DFT results

Within DFT-r2SCAN, TlTm2CuS4 (Cmcm) is found to have an a-axis hole mass m_h,a of 0.61 m0, a b-axis hole mass m_h,b of 0.69 m0 and a hole effective mass along the c axis of 2.5 m0.
Within DFT-r2SCAN, CaPbGeO5 (C2/c) is found to have a hole mass 20° off the a-axis of 1.0 m0, a hole effective mass at 20 degrees from the direction perpendicular to the ab plane of 2.7 m0 and a b-axis hole mass m_h,b of 19 m0.
ordered Sr0.75Ca0.25ClF (P4mm, tetragonal) was studied in DFT-r2SCAN, where its m_h* (ab plane) equals 3.3 m0.
Within r2SCAN+U, LiFeSi2O6 pyroxene (P2_1/c, monoclinic) is found to have a b-axis hole mass m_h,b of 3.4 m0, a m_h* (5° from c) of 4.5 m0 and a hole mass 5° off the bc-plane normal of 17 m0.
C12H22Br2 (C2/c, monoclinic) was studied in r2SCAN+rVV10, where its hole effective mass along a direction 4° from [101] equals 0.57 m0, its hole effective mass along a direction 24° from [10−1] equals 2.6 m0 and its b-axis hole mass m_h,b equals 7.4 m0.
FrNiAsO4 (R-3, rhombohedral) was studied in r2SCAN+U, where its m_h* (ab plane) equals 11 m0.
Within DFT-r2SCAN, YAcO2Se (P4mm) is found to have a m_h* (ab plane) of 0.81 m0 and a hole effective mass along the c axis of 5.0 m0.
Within r2SCAN+rVV10, CaYInCl6 (P-31c) is found to have a m_h* (ab plane) of 1.2 m0 and a hole effective mass along the c axis of 0.93 m0.
Within r2SCAN+rVV10, MgGa2Te4 (R-3m) is found to have a m_h* (ab plane) of 1.0 m0 and a hole effective mass along the c axis of 39 m0.
Within r2SCAN+rVV10, C7H3N4I (P21) is found to have a hole effective mass at 2 degrees from the direction perpendicular to the ab plane of 1.4 m0, a b-axis hole mass m_h,b of 3.5 m0 and a hole mass 2° off the a-axis of 3.8 m0.
Within r2SCAN+U+rVV10, Tl2MnCl4 (P2_1/m, monoclinic) is found to have a b-axis hole mass m_h,b of 1.1 m0, a hole effective mass at 6 degrees from the direction perpendicular to the ab plane of 9.8 m0 and a hole mass 6° off the a-axis of 49 m0.
lead sulfide (Pnma, orthorhombic) was studied in r2SCAN+rVV10, where its b-axis hole mass m_h,b equals 0.27 m0, its hole effective mass along the c axis equals 0.29 m0 and its a-axis hole mass m_h,a equals 1.4 m0. When PbS (Fm-3m) is measured, the hole mass is 0.1 m_e.
SrPtWO6 (P312, trigonal) was studied in DFT-r2SCAN, where its m_h* (ab plane) equals 1.6 m0 and its hole effective mass along the c axis equals 2.9 m0.
TaHSeS (R3m, rhombohedral) was studied in r2SCAN+rVV10, where its m_h* (ab plane) equals 0.64 m0 and its hole effective mass along the c axis equals 1.2 m0.
Sr3Y2PuN6 (C2/m, monoclinic) was studied in DFT-r2SCAN, where its m_h* (13° from c) equals 0.58 m0, its hole mass 13° off the bc-plane normal equals 1.6 m0 and its b-axis hole mass m_h,b equals 2.0 m0.
PbPtO4 (C2/m, monoclinic) was studied in r2SCAN+rVV10, where its m_h* (8° from c) equals 1.3 m0, its hole mass 8° off the bc-plane normal equals 2.1 m0 and its b-axis hole mass m_h,b equals 3.4 m0.
Within DFT-r2SCAN, MgB2C2 (Cmce, orthorhombic) is found to have an a-axis hole mass m_h,a of 0.40 m0, a b-axis hole mass m_h,b of 0.48 m0 and a hole effective mass along the c axis of 13 m0.
Within DFT-r2SCAN, CaLaCuGaO5 (Cm) is found to have an effective mass of holes normal to the (100) plane of 0.28 m0 and a hole effective mass along the c axis of 0.92 m0.
LiY2IrO6 (P21/c) was studied in DFT-r2SCAN, where its hole effective mass along a direction 16° from [10−1] equals 3.5 m0 and its hole effective mass along a direction 19° from [101] equals 13 m0.
ordered SnSe1.5S0.5 (P-1, triclinic) was studied in r2SCAN+rVV10, where its m_h* (24° from c) equals 0.77 m0, its hole mass 15° off the bc-plane normal equals 1.1 m0 and its hole effective mass at 14° from the b axis equals 1.4 m0.
Gd2PbAt2 (P-3m1, trigonal) was studied in r2SCAN+rVV10, where its m_h* (ab plane) equals 0.60 m0 and its hole effective mass along the c axis equals 8.7 m0.
K2MgMnF6 (P4/mmm, tetragonal) was studied in r2SCAN+U, where its hole effective mass along the c axis equals 2.4 m0.
TlCdI3 (Pnma) was studied in r2SCAN+rVV10, where its b-axis hole mass m_h,b equals 0.58 m0, its a-axis hole mass m_h,a equals 1.0 m0 and its hole effective mass along the c axis equals 3.1 m0.
Mn3(SeO3)4 (P-1, triclinic) was studied in r2SCAN+U+rVV10, where its hole effective mass along a direction 2° from [1−11] equals 3.5 m0, its hole effective mass at 13° from the b axis equals 10 m0 and its hole effective mass along a direction 22° from [1−1−1] equals 25 m0.